Crystal, Case, Functional, d_min(Cl-Mo) [Å], Minimum Cl-Cl distance [Å], Bader charge of the Cl solute [e], Expansion normal to the boundary relative to the clean boundary [Å]
Cl-decorated Σ3(110) twist GB in bcc-Mo, "taking the place of molybdenum atoms, 4.75 solute atoms per square nanometre", r²SCAN, 2.57, 2.73, -0.74, -0.04